DFT results

At the r2SCAN level, the oxygen vacancy complexed with hydrogen in the vicinity of the interface of amorphous Al2O3 with bixbyite-type In2O3(001) (in bixbyite In2O3, 0.0 Å from interface 1) (remark: one site in one model; the passivant doesn't stay bonded at the defect; a nearby site is lower; a lower state of another sort isn't counted; not checked against measurements) shows a binding energy (positive if bound) relative to interstitial H 7.3 Å into the bixbyite In2O3 (Fermi level at the VBM of bixbyite In2O3) of -0.24 eV and a binding energy (positive if bound) relative to interstitial H 7.3 Å into the bixbyite In2O3 (Fermi level at mid-gap of bixbyite In2O3) of -0.24 eV.